Simulation summary

A Cl-on-Se substitution (site 5 of 7) in monoclinic Hf2Ta2Se7Te (space group No. 6) (1 in 14) was studied in HSE06+D3(BJ), where its density of states within about 0.4 eV of the Fermi level equals 0.329 states/eV per atom.
A Ca-on-Mg substitution in tetragonal SrMg2Rh2 (space group No. 139) (25% Ca) was studied in PBEsol, where its density of states within about 0.4 eV of the Fermi level equals 0.605 states/eV per atom.